First-principles data

Li2Ba6NF11 [P-3m1]; HSE06; calculated band-gap energy 2.76 eV
AlCuGeSiP4 [Pc, #7]; HSE06; calculated band-gap energy 0.99 eV
NbCu3Po4 [P-43m]; HSE06; calculated band-gap energy 1.15 eV
LuZrF7 [P21]; HSE06; calculated band-gap energy 8.38 eV